When Cu2BeSiSe2S2 (Pc) is calculated with hybrid DFT (HSE06), the calculated smallest direct gap is 3.16 eV, the calculated energy gap including spin-orbit interaction is 3.00 eV, the density ρ is 4.38 g/cm³ and the energy above the convex hull of competing phases is 10 meV atom⁻¹.